Compound; Symmetry; System; measured; Theory; Remark; Work function [eV]
Heusler LiPd2Ga; Fm-3m; (110) surface, 6.3 Å film; -; DFT-PBEsol; -; 4.1
C49 ZrSi2; -; (001) surface, 7.3 Å thin film; ZrSi2 (Cmcm): work function 3.95 eV; DFT-r2SCAN; -; 4.3
molybdenum rhenium sulfide MoReS4; -; nanosheet; -; DFT-r2SCAN; -; 4.6
WMoTe2S2; -; nanosheet; -; DFT-HSE06; doubtful: this k-mesh is coarse for a metal; 4.7